At the HSE06 level, rhombohedral CuV₁₃Mo₁₄O₇₇ (space group R3) shows a theoretical energy band gap of 0.79 eV.
According to HSE06, KYTh2O6 (space group P-3m1) has a theoretical energy band gap of 4.77 eV.
According to r2SCAN, NaCo8Al6Bi2 (space group P4/mmm) has a theoretical energy band gap of 0.00 eV.
According to G0W0 with spin-orbit coupling, tetragonal LiBe₂AlTe₄ (space group I4̄2m) has a theoretical energy band gap of 3.21 eV.
At the r2SCAN level, monoclinic RhTaO₄ (space group P2/c) shows a theoretical energy band gap of 1.23 eV.
At the HSE06 level, monoclinic Mn₃Sc₂O₆ (space group C2/m) shows a theoretical energy band gap of 3.50 eV.
According to r2SCAN, cubic Ti₈C₇N (space group Fm3̄m) has a theoretical energy band gap of 0.00 eV.
According to G0W0 with spin-orbit coupling, tetragonal ordered Hg₀.₂₅Zn₀.₇₅Te (space group I4̄2m) has a theoretical energy band gap of 1.52 eV.
At the HSE06+D3 level, trigonal Ti₁₃P₂S₂₇ (space group P3) (spin polarization neglected) shows a theoretical energy band gap of 0.34 eV.
At the r2SCAN level, rhombohedral Ba₄SrH₄(CN₂)₃ (space group R3̄m) shows a theoretical energy band gap of 3.21 eV.
At the HSE06 level, monoclinic GdHf₁₆V(CN₂)₉N₁₈ (space group Cm) shows a theoretical energy band gap of 2.81 eV.
At the HSE06 level, CuInI4 (space group I-4) shows a theoretical energy band gap of 2.78 eV.
According to HSEsol, tetragonal Hf₂N₂Te (space group P4₂/mmc) has a theoretical energy band gap of 1.16 eV.
At the r2SCAN level, GeSi3H4 (space group Pm) shows a theoretical energy band gap of 2.17 eV.
According to r2SCAN, cubic LiNi₃O₄ (space group Pm3̄m) has a theoretical energy band gap of 0.00 eV.
According to r2SCAN, rhombohedral SrScZr₂N₄ (space group R3̄m) has a theoretical energy band gap of 0.00 eV.
According to r2SCAN, tetragonal Nb₅Ge₃ (space group P4mm) has a theoretical energy band gap of 0.00 eV. Experiment gives Nb5Ge3 (I4/mcm) a band gap of 0 eV (a metal, no gap).
According to DD-r2SCANH with spin-orbit coupling, triclinic Ba₈Sr₇Hg(O₂)₁₆ (space group P1) has a theoretical energy band gap of 4.87 eV.
At the r2SCAN level, orthorhombic Li₂AcInSe₄ (space group Ama2) shows a theoretical energy band gap of 2.54 eV.
At the r2SCAN level, trigonal CuSb (space group P3̄m1) shows a theoretical energy band gap of 0.00 eV.
According to HSE06+D3, orthorhombic K₂SeS₄ (space group P2₁2₁2₁) has a theoretical energy band gap of 2.46 eV.
According to r2SCAN, Mn2Os3Si (space group Cmcm) has a theoretical energy band gap of 0.00 eV.
According to r2SCAN, orthorhombic TiMoAl₂Si₂ (space group F222) has a theoretical energy band gap of 0.00 eV.
At the HSE06 level, monoclinic LaYbTiN₃ (space group C2/c) shows a theoretical energy band gap of 1.29 eV.